DFT results

Compound  Space group  System  Method  Remark  Result
InGa2As3  Cc  vacant gallium site, Wyckoff site 4a, x = 0.5, y = 0.25, z = -0.0  r2SCAN+rVV10 with HSE06 band edges  -  zero-phonon line energy E_ZPL for capture of a hole by the defect with charge 0 0.74 eV; relaxation energy E_rel (hole capture, initial charge 0) 0.31 eV; average phonon energy for hole capture in charge state 0 14 meV; lower-bound Huang-Rhys factor for capture of a hole by the defect with charge 0 22.7; crossing-point barrier for nonradiative multiphonon hole capture by the center in charge state 0 0.15 eV; emission maximum assuming radiative hole capture by a center of charge 0 0.43 eV
ordered Mg0.8Zn0.2Se  R3m  substitutional fluorine impurity at the selenium site, Wyck. 3a, frac. coords. 0 0 0.75, most defect-favoring growth limit  r2SCAN+rVV10 with HSE06 band edges  -  E_form at the VBM (q = +1) -0.27 eV; E_form at the VBM (q = -1) 4.81 eV
Nb3Te0.25Au0.75  Pm-3n  random alloy  r2SCAN  -  cell volume per atom 17.9 Å³/atom
Ge5SeS4  C2/m  (40-1) surface, ending in S (out of SeS4) over 3 Ge (out of 5 Ge) and SeS4 and, on the other side, ending in 2 Ge (out of 5 Ge) over SeS3 (out of SeS4) and 5 Ge  r2SCAN  -  surface energy averaged over both terminations 0.28 J/m^2; average of the principal surface stresses (mean of both faces, tension positive) 0.4 N/m
(100) Y3Au2In surface  P4/mmm  Au2In termination above 3 Y  r2SCAN  -  work function φ 4.37 eV
ecandrewsite (ZnTiO3)  -  oxygen diffusion via vacancies, ion charge: -2, path: the easiest  HSE06 on a learned potential's paths  -  migration energy barrier 0.74 eV
Sm(IO3)3  P2_1/c  oxygen interstitial  r2SCAN with HSE06 band edges  further charges may be stable; 4f levels left out  (0/+2) defect level above the top of the valence band 1.52 eV; (0/+2) defect level below the bottom of the conduction band 3.48 eV; (-2/0) defect level above the top of the valence band 2.64 eV; (-2/0) defect level below the bottom of the conduction band 2.35 eV
spinel ZnIn2O4  Fd-3m  interstitial In, in the growth that favours it most  r2SCAN with HSE06 band edges  further charges may be stable  formation energy (EF = Eg/2) -2.11 eV
Tl2TeO3  P2_1/c  vacant oxygen site, 4e site at (0.41, 0.7, 0.3), most favorable growth conditions for the defect  r2SCAN+rVV10 with HSE06 band edges  further charges may be stable  E_form at the VBM (q = +2) -1.97 eV; E_form at the VBM (q = +1) -0.14 eV; E_form at the VBM (q = 0) 1.00 eV
silver subfluoride (Ag2F)  -  dilute Cu solute  r2SCAN  it replaces Ag  dissolution energy at saturation 0.79 eV; solute misfit volume -4.9 Å³ per solute atom
SrCa5O6  C2/m  vacant calcium site, at (x, y, z) = (0, 0.33, 0), Wyckoff 4g  r2SCAN with HSE06 band edges  -  ZPL (e⁻ capture at q = -1) 3.80 eV; lattice reorganization energy λ (e⁻ capture, initial q = -1) 0.86 eV; average phonon energy for electron capture in charge state -1 49 meV; lower bound on the electron–phonon coupling strength (Huang–Rhys S) for electron capture at defect charge -1 17.6; classical electron capture barrier ΔEb (initial charge -1) 2.53 eV; free-to-bound emission peak (radiative electron capture, initial q = -1) 2.94 eV
In2SiS3  P-1  (100) surface, ending in In over S  r2SCAN+rVV10  -  occupied surface-state energy relative to the VBM 0.11 eV; directionally averaged tensile surface stress 0.0 N/m
RbBS3  P21/c  Cl on S's site, site 4e at 0.06 0.7 0.87  HSE06  -  (-1/+1) defect level above the top of the valence band 1.57 eV; (-1/+1) defect level below the bottom of the conduction band 1.90 eV
CaY2ZrO6  R3  vacant oxygen site, site multiplicity 9, Wyckoff letter b, coordinates 0.06, 0.67, 0.27  DD-RSH-CAM  further charges may be stable  (-2/-1) defect level above the top of the valence band 7.11 eV; (-2/-1) defect level below the bottom of the conduction band 0.47 eV
(01-1) Ag3Cu3P2S8 surface  P1  AgS termination above AgS and Cu, from the bulk band edges  HSE06  -  ionization potential 5.65 eV
Ba2NH  R-3m  substitutional silicon impurity at the nitrogen site  HSE06  -  (+2/+3) defect level above the top of the valence band 1.06 eV; (+2/+3) defect level below the bottom of the conduction band 0.93 eV